Computed values

compound	space group	functional	result
C20H28NiS6	P-1, triclinic	HSE06	calculated minimum direct energy gap 0.83 eV; calculated band-gap energy (incl. SOC) 0.83 eV
RhPTe	P21/c, monoclinic	r2SCAN shifted to the HSE06 gap	calculated absorption threshold measured from the band-gap energy 0.55 eV; direct optical absorption onset E_onset at 10 μm⁻¹ 1.52 eV; direct optical absorption coefficient α at λ = 589 nm 37 per μm; η_max of an ideal 0.5 μm thick solar cell (direct transitions only) 10.4 %
ZnCu2Sc3	P-3m1, trigonal	r²SCAN	wavelength of the dip in R(λ) 500 nm; R_min at the reflectivity dip 35 %
NpBa2O3N	Immm, orthorhombic	r²SCAN	ΔHf -2.73 eV per atom
Sn4In2PdSr2	I4/mmm, tetragonal	r²SCAN	ΔHf -0.46 eV per atom
InTaTi2	P4/mmm, tetragonal	r²SCAN	density of states at the Fermi level 0.65 per eV per atom
SbSe2	Cmcm	r2SCAN+rVV10	absorptive part of the interband relative permittivity at 0.5 eV 11; absorptive part of the interband relative permittivity at 0.75 eV 33; absorptive part of the interband relative permittivity at 1 eV 58; absorptive part of the interband relative permittivity at 1.25 eV 26; absorptive part of the interband relative permittivity at 1.5 eV 19; absorptive part of the interband relative permittivity at 2 eV 19
SnMnCl4	Pmn21, orthorhombic	r2SCAN+U+rVV10	net spin moment 0.00 μB per atom
Fe2BaRbCl8	C2/m, monoclinic	r2SCAN+U+rVV10	volume 30.2 Å³/atom
Ru3Ta2La	P4/mmm, tetragonal	r²SCAN	Vzz(La) -26.6 ×10²¹ V/m²; asymmetry parameter of the electric field gradient at La 0.00; absolute value of the nuclear quadrupole coupling constant of lanthanum 132 MHz; highest pure quadrupole resonance frequency of lanthanum 28.3 MHz; Vzz(Ta) 7.36 ×10²¹ V/m²; asymmetry parameter of the electric field gradient at Ta 0.00
Mn2CrAs3	P2/m, monoclinic	r²SCAN	distance between the nearest chromium and arsenic atoms 2.57 Å; distance between the nearest manganese and arsenic atoms 2.58 Å
GaV3C2	P63/mmc, hexagonal	r²SCAN	density of states at the Fermi level 0.57 per eV per atom
Cs2Ga3As5O18	C2/c, monoclinic	r²SCAN	VB1–VB2 splitting 0.00 eV
MnAg3F8	R-3, rhombohedral	r2SCAN+U	average QTAIM charge of Ag 1.03 e; average QTAIM charge of Mn 2.24 e; average QTAIM charge of F -0.66 e
TaZrScO6	P42nm, tetragonal	r²SCAN	bandgap pressure coefficient αP 16.4 meV/GPa; calculated ∂Eg/∂(ln V) -3.46 eV; calculated V(∂Eg^dir/∂V) -2.31 eV; bulk modulus B 211 GPa
Sn5Te4S	I4/mmm	r2SCAN+rVV10	(ρλ)_max (worst transport axis) 440 ×10⁻¹⁶ Ω m²